First-principles data

When monoclinic Tl<sub>2</sub>Hg<sub>5</sub>Te (Cm, No. 8) is calculated with r2SCAN meta-GGA, the heat of formation is -0.10 eV/atom.